Computed values

| compound | space group | system | theory | remark | result |
|---|---|---|---|---|---|
| Cd2NiTeO6 | P21/c | - | r²SCAN+rVV10 | - | formation energy -1.34 eV/atom |
| MgCd3Te4 | Amm2 | - | DFT-r2SCAN | - | density 5.19 g/cm³; energy above competing phases 2 meV/atom; cohesive energy 2.44 eV/atom |
| Sn1 Ti2 | No. 140 | - | DFT-PBEsol | - | formation energy -0.18 eV/atom |
| In1 Sc2 Zn2(1 1 1) slab | No. 127 | - | DFT-r2SCAN | - | surface energy 1.41 J/m2 |
| MgHfN2 | I41/amd | Sb on Hf's site | the study of a defect (r²SCAN, against HSE06's band edges) | - | defect's formation energy in mid-gap, under the growth that favours it 2.05 eV |
| Br2 O5 Sc2 Sr3 | No. 139 | - | DFT-r2SCAN | - | shear modulus 37 GPa; Young's modulus 88 GPa |
| BaZnO2 | P3121 | - | DFT-HSE06 | - | calculated least direct gap 3.96 eV; calculated band gap with spin-orbit coupling 3.94 eV |
| Ni2 Pr3 Sn7 | No. 65 | - | DFT-r2SCAN | 4f moments left out | net magnetic moment 0.00 μB/atom |